wurtzite ZnS with 8.33% Cd on the cation sublattice (zero pressure, one Zn₄₄Cd₄S₄₈ SQS, single-domain state) was studied in LDA (remark: not checked against measurements), where its elastic constant C11 equals 132 GPa, its elastic constant C12 equals 65 GPa, its elastic constant C13 equals 51 GPa, its elastic constant C33 equals 157 GPa and its elastic constant C44 equals 29 GPa.
Within HSE06, S-substituted polar orthorhombic Hf₀.₅Zr₀.₅O₂ (Pca2_1) with S on 1.56% of the anion sites (σ = 0, Hf₁₆Zr₁₆O₆₃S SQS (one configuration), monodomain, direction 1 = longest axis, direction 3 = +P defined from the fluorite structure) (remark: not checked against measurements) is found to have an elastic constant C11 of 360 GPa, an elastic constant C22 of 397 GPa, an elastic constant C33 of 385 GPa, an elastic constant C23 of 128 GPa, an elastic constant C13 of 99 GPa and an elastic constant C12 of 140 GPa.
Hf₀.₅Zr₀.₅O₂:(Zn,W) in the polar Pca2₁ phase, on 6.25% and 6.25% of cation sites respectively (σ = 0, Hf₁₄Zr₁₄Zn₂W₂O₆₄ SQS (one configuration), monodomain, direction 1 = longest axis, direction 3 = +P defined from the fluorite structure) was studied in PBEsol (remark: not checked against measurements), where its elastic constant C11 equals 331 GPa, its elastic constant C22 equals 361 GPa, its elastic constant C33 equals 356 GPa, its elastic constant C23 equals 123 GPa, its elastic constant C13 equals 102 GPa and its elastic constant C12 equals 131 GPa.
Within LDA, calcium-doped Hf₀.₇₅Zr₀.₂₅O₂ in the polar Pca2_1 phase, Ca on 3.12% of cation sites with compensating V_O on 1.56% of O sites (σ = 0, Hf₂₃Zr₈CaO₆₃ SQS (one configuration), monodomain, direction 1 = longest axis, direction 3 = +P defined from the fluorite structure) (remark: not checked against measurements) is found to have an elastic constant C11 of 405 GPa, an elastic constant C22 of 396 GPa, an elastic constant C33 of 388 GPa, an elastic constant C23 of 136 GPa, an elastic constant C13 of 135 GPa and an elastic constant C12 of 167 GPa.
magnesium-doped Hf₀.₅Zr₀.₅O₂ in the polar Pca2_1 phase, Mg on 6.25% of cation sites with compensating V_O on 3.12% of O sites (one Hf₁₅Zr₁₅Mg₂O₆₂ quasi-random supercell as a single-domain (111) film, equibiaxial strain of -2%, Voigt axes set with 1 on the long axis and 3 on the polarization vector counted from the fluorite structure) was studied in r²SCAN (remark: not checked against measurements), where its elastic constant C11 equals 378 GPa, its elastic constant C22 equals 402 GPa, its elastic constant C33 equals 408 GPa, its elastic constant C23 equals 141 GPa, its elastic constant C13 equals 123 GPa and its elastic constant C12 equals 156 GPa.
Hf₀.₅Zr₀.₅O₂:(Al,Cl) in the polar Pca2₁ phase, 6.25% cation-site Al and 3.12% anion-site Cl (σ = 0, Hf₁₅Zr₁₅Al₂O₆₂Cl₂ SQS (one configuration), monodomain, direction 1 = longest axis, direction 3 = +P defined from the fluorite structure) was studied in PBEsol (remark: not checked against measurements), where its elastic constant C11 equals 288 GPa, its elastic constant C22 equals 359 GPa, its elastic constant C33 equals 356 GPa, its elastic constant C23 equals 118 GPa, its elastic constant C13 equals 78 GPa and its elastic constant C12 equals 113 GPa.
wurtzite-type ZnO with sodium substituted on 25% and indium on 25% of the cation sites (zero pressure, one Zn₂₄Na₁₂In₁₂O₄₈ SQS, single-domain state) was studied in r²SCAN (remark: not checked against measurements), where its elastic constant C11 equals 128 GPa, its elastic constant C12 equals 84 GPa, its elastic constant C13 equals 70 GPa, its elastic constant C33 equals 61 GPa and its elastic constant C44 equals 28 GPa.
polar orthorhombic (space group No. 29) HfO₂ with Sr on 3.12% of cation sites, compensating V_O on 1.56% and uncompensated V_O on 3.12% of O sites (σ = 0, Hf₃₁SrO₆₁ SQS (one configuration), monodomain, direction 1 = longest axis, direction 3 = +P defined from the fluorite structure) was studied in r²SCAN (remark: not checked against measurements), where its elastic constant C11 equals 352 GPa, its elastic constant C22 equals 376 GPa, its elastic constant C33 equals 373 GPa, its elastic constant C23 equals 124 GPa, its elastic constant C13 equals 106 GPa and its elastic constant C12 equals 137 GPa.
Within r²SCAN+rVV10, Hf₀.₅Zr₀.₅O₂:(Sc,P) in the polar Pca2₁ phase, on 6.25% and 6.25% of cation sites respectively (σ = 0, Hf₁₄Zr₁₄Sc₂P₂O₆₄ SQS (one configuration), monodomain, direction 1 = longest axis, direction 3 = +P defined from the fluorite structure) (remark: not checked against measurements; linear only in small strains) is found to have an elastic constant C11 of 342 GPa, an elastic constant C22 of 351 GPa, an elastic constant C33 of 345 GPa, an elastic constant C23 of 134 GPa, an elastic constant C13 of 109 GPa and an elastic constant C12 of 139 GPa.
Within r²SCAN, holmium-doped ZrO₂ in the polar Pca2_1 phase, Ho on 18.8% of cation sites with compensating V_O on 4.69% of O sites (σ = 0, Zr₂₆Ho₆O₆₁ SQS (one configuration), monodomain, direction 1 = longest axis, direction 3 = +P defined from the fluorite structure) (remark: not checked against measurements; the polar phase is strongly distorted; a more distorted form of the stress-free polar phase is lower) is found to have an elastic constant C11 of 299 GPa, an elastic constant C22 of 372 GPa, an elastic constant C33 of 375 GPa, an elastic constant C23 of 127 GPa, an elastic constant C13 of 96 GPa and an elastic constant C12 of 120 GPa.
B4 Zn₀.₆₇Mg₀.₃₃O with 4.17% Se occupancy of the anion site (zero pressure, one Zn₃₂Mg₁₆O₄₆Se₂ SQS, single-domain state) was studied in LDA (remark: not checked against measurements), where its elastic constant C11 equals 204 GPa, its elastic constant C12 equals 121 GPa, its elastic constant C13 equals 108 GPa, its elastic constant C33 equals 194 GPa and its elastic constant C44 equals 41 GPa.
Within HSE06, scandium-doped Hf₀.₂₅Zr₀.₇₅O₂ in the polar Pca2_1 phase, Sc on 12.5% of cation sites with compensating V_O on 3.12% of O sites (σ = 0, Zr₂₁Hf₇Sc₄O₆₂ SQS (one configuration), monodomain, direction 1 = longest axis, direction 3 = +P defined from the fluorite structure) (remark: not checked against measurements; the polar phase is strongly distorted) is found to have an elastic constant C11 of 310 GPa, an elastic constant C22 of 393 GPa, an elastic constant C33 of 405 GPa, an elastic constant C23 of 128 GPa, an elastic constant C13 of 90 GPa and an elastic constant C12 of 122 GPa.